{"compound": "the gas-phase protolysis InCp + HBr → InBr + CpH", "method": "r2SCAN-D4//ωB97X-D3(BJ)", "remark": "the same calculation in ωB97M-V missed its lab check on activation energies", "activation enthalpy at 298 K (from separated reactants, singlet path) [kJ/mol]": 12.4}
{"compound": "gas-phase dissociative ionization e⁻ + CrO2(OEt)2 → CrO2(OEt) + OEt⁺ (rearranged) + 2 e⁻", "method": "r2SCAN-D4//ωB97X-D3(BJ)", "remark": "not checked against measurements; the double hybrid and the other functionals disagree", "thermochemical threshold energy at 0 K [eV]": 9.76}
{"compound": "Ru(0001), with a quarter layer of O in hcp hollows (2×2)", "system": "band of the skeletal bend at N bonded to two C and two Ru (mixed with the rock of CH3 bonded to N; symmetric Ru-N stretch of N bonded to two C and two Ru; the highest in wavenumber of 3 such; one mode per cell) at the reacting site after the step Ti(NMe2)4 → Ti(NMe2)3* + NMe2*, 1.0 nm² cell", "method": "rev-vdW-DF2", "remark": "not checked against measurements; the product may have lower forms", "infrared intensity (per cell, field normal to the surface) [km/mol]": 0.1}
{"compound": "decomposition of surface-bound Al(CH3)2Cl to surface-bound Al(CH3)2 and Cl on Al-terminated RuAl(100) bearing an EtCp precoverage of 2.5 per nm²", "system": "cell cross-section 1.61 nm^2", "method": "harmonic transition-state theory on r2SCAN+rVV10//rev-vdW-DF2", "remark": "the same calculation in rev-vdW-DF2 missed its lab check on clean surfaces' barriers; the saddle has no imaginary mode on a rigid slab; the layer rearranges into a higher form than its reference, and a lower one may exist; the search may have missed a lower arrangement of the layer; may be too fast, as any rise to the separated fragments isn't counted", "log10 of the forward rate constant in s⁻¹ (200 °C)": 6.5, "log10 of the forward rate constant in s⁻¹ (300 °C)": 7.9, "log10 of the forward rate constant in s⁻¹ (400 °C)": 8.9}
{"compound": "O vacancy with 2 N in place of 2 O beside it near the interface of monoclinic HfO2(001) on amorphous SiO2", "system": "0.7 Å inside the m-HfO2 layer, measured from interface 1", "method": "TASK", "remark": "one site in one model; a nearby site is lower; a lower state of another sort isn't counted; the same calculation in HSE06 missed its lab check", "transition level above valence band of monoclinic HfO2 (+2/0) [eV]": 1.29}
{"compound": "baddeleyite-type hafnium oxide", "system": "missing oxygen atom paired with a substitutional barium impurity at the hafnium site, defect charge 0, O site with CN = 3, host d(O–Hf) = 2.04–2.14 Å", "method": "r2SCAN", "remark": "such values missed their lab check", "initial-state O 1s binding-energy shift from the perfect crystal (one atom 2.5 Å from the defect's centre) [eV]": -0.42, "initial-state O 1s binding-energy shift from the perfect crystal (one atom 2.6 Å from the defect's centre) [eV]": 0.42, "initial-state O 1s binding-energy shift from the perfect crystal (one atom 2.7 Å from the defect's centre) [eV]": -0.74, "initial-state O 1s binding-energy shift from the perfect crystal (mean over 2 atoms 2.8 Å from the defect's centre, the lower in value of 2 sorts there) [eV]": -0.42, "initial-state O 1s binding-energy shift from the perfect crystal (one atom 2.8 Å from the defect's centre, the higher in value of 2 sorts there) [eV]": 0.62, "initial-state O 1s binding-energy shift from the perfect crystal (one atom 2.9 Å from the defect's centre) [eV]": 0.37}
{"compound": "Ga-site vacancy close to the interface of SiO2 on the polar GaN faces", "system": "in GaN, 6.0 Å from interface 1 (GaN (0001), Ga face, against SiO2), 4 N neighbours", "method": "r2SCAN", "remark": "one site in one model; a metastable level in HSE06; the defect moves or rebonds away from this site; not converged with the cell's size; an unsure charge correction; the same calculation in HSE06 missed its lab check", "transition level above valence band of GaN (+3/+2) [eV]": 0.63}
{"compound": "fluorinated m-ZrO2(-111) at 18.0 F/nm²", "system": "etch step HCl(g) → Cl (on 1 Zr) + H (on 1 O), with the surface's Zr-F, Zr-F and Zr-F formed, and F-Zr, Zr-F and Zr-F parted (HCl splitting its H-Cl bond, starting over Zr and O), supercell cross-section 1.33 nm²", "method": "HSE06-D3(BJ)//r2SCAN+rVV10", "remark": "the surface is metastable, as it has a lower form", "calculated gap of the thin slab with its surface states (before the step) [eV]": 5.85, "highest occupied level of the slab (before the step, relative to vacuum) [eV]": -10.50, "lowest unoccupied level of the slab (before the step, relative to vacuum) [eV]": -4.65, "calculated gap of the thin slab with its surface states (with the products adsorbed) [eV]": 4.73}
{"compound": "SiC", "space_group": "P63mc", "system": "Nb on Si's site at the Si core of the Frank partial of vacancy type, 4H polytype, Burgers vector 1/4[0001], line along ⟨11-20⟩, fault plane (0001), lowest core structure found, one defect per 12.3 Å of line", "method": "HSE06 on r2SCAN geometries", "remark": "the same calculation in r2SCAN missed its lab check in Si", "binding energy to the dislocation (positive if they attract, charge +1) [eV]": 1.28, "binding energy to the dislocation (positive if they attract, charge 0) [eV]": 1.77, "binding energy to the dislocation (positive if they attract, charge -1) [eV]": 2.38}
{"compound": "gold (Au)", "system": "vacancy-assisted diffusion of substitutional zinc on gold sites, path: the lowest for long-range travel", "method": "RPBE", "remark": "a rival form or path lies close; the same calculation in PBEsol missed its lab check", "lowest principal value of the saddle's elastic dipole less the ground state's orientation average (positive if it expands the crystal) [eV]": 0.9, "middle principal value of the saddle's elastic dipole less the ground state's orientation average (positive if it expands the crystal) [eV]": 1.0, "highest principal value of the saddle's elastic dipole less the ground state's orientation average (positive if it expands the crystal) [eV]": 4.0}
{"compound": "amorphous SiO2 on amorphous InGaZnO4 (model 2)", "system": "Si atom (bonded to 3 O at 1.60 to 1.63 Å and 1 N at 1.74 Å; bonded to the added N; 3.3 Å into the amorphous SiO2 from the interface) at an O vacancy with added N (charge +1; 1.6 Å into the amorphous SiO2 from the interface) in a stack", "method": "HSE06", "remark": "one small model of the interface", "intrinsic-atomic-orbital (IAO) charge of Si (ground state) [e]": 1.76}
{"compound": "alpha-quartz silica", "space_group": "P3221, trigonal", "system": "substitutional hafnium impurity at the silicon site paired with a substitutional boron impurity at the silicon site, charge 0, spin 1/2, about C1 symmetry, nucleus: O with 1 B at 1.49 Å and 1 Si at 1.65 Å, 2.09 Å from the atom with the most spin", "method": "r2SCAN on HSE06 geometries", "remark": "in a test radical the isotropic part was over 25% off the all-electron value", "isotropic ¹⁷O hyperfine coupling a [MHz]": -56.7, "axial ¹⁷O hyperfine coupling b (A∥ = a + 2b) [MHz]": -68.3}